First-principles data

With HSE06, we obtain for a rhodium-on-titanium substitution in tetragonal strontium titanium trioxide in I4/mcm (charge +1, spin 1, about C1 symmetry, nucleus: Sr with 12 O at 2.66 to 2.86 Å, 3.38 Å from the atom with the most spin) (remark: some of the distortion may be the host's own) a nuclear quadrupole coupling constant of ⁸⁷Sr of 6.51 MHz, an asymmetry of the EFG tensor of 0.84, a site spin magnetisation (Voronoi-cell integration) of 0.002 electrons and an integrated p spin density inside the atomic PAW sphere of 0.001 electrons. With HSE06, we obtain for a pair made of a strontium-on-lanthanum substitution and a hafnium-on-lanthanum substitution in A-type lanthanum sesquioxide (charge +1, spin 1/2, about C1 symmetry, nucleus: Sr with 6 O at 2.41 to 2.76 Å, part of the defect, 5.46 Å from the atom with the most spin) (remark: a lower, rearranged state exists) a nuclear quadrupole coupling constant of ⁸⁷Sr of 78.7 MHz, an asymmetry of the EFG tensor of 0.21 and a site spin magnetisation (Voronoi-cell integration) of 0.000 electrons.